hydroxylated α-cristobalite SiO₂(101) (single silanols, 4.9 OH/nm²), reaction Sn-O-H* + ZrCl4 → Sn-O-ZrCl3* + HCl (next cycle's ligand exchange; following O-H* + SnCl4 → O-SnCl3* + HCl and then O-SnCl3* + H2O → O-SnCl2(OH)* + HCl and then O-SnCl2(OH)* + H2O → O-SnCl(OH)2* + HCl and then O-SnCl(OH)2* + H2O → O-Sn(OH)3* + HCl; the grafted Sn is bonded to one O and one OH of the surface), 1.63 nm² cell | transition-state theory on r2SCAN+rVV10 (remark: this method missed its lab check on barriers; a lower path may exist; the products lie above the transition state; the starting surface has a lower form) | log10 of the first-order rate constant in s⁻¹ for barrier crossing from the adsorbed state at 100 °C: 0.5 | log10 of the first-order rate constant in s⁻¹ for barrier crossing from the adsorbed state at 200 °C: 3.2 | log10 of the first-order rate constant in s⁻¹ for barrier crossing from the adsorbed state at 300 °C: 5.0 | log10 of the first-order rate constant in s⁻¹ for barrier crossing from the adsorbed state at 400 °C: 6.3